Calculated properties

intermediate in the aqueous cleavage of the Si-H bond of Si(SiH3)3-H (a cluster model of silicon) by F⁻, no further explicit waters, etchant at 1 mol/L, associative path; at this point: adduct | B3LYP-D4/C-PCM | Si–H distance to the leaving group: 1.497 Å | new-bond length d(Si–F): 1.795 Å | new bond–leaving group bond angle: 90 deg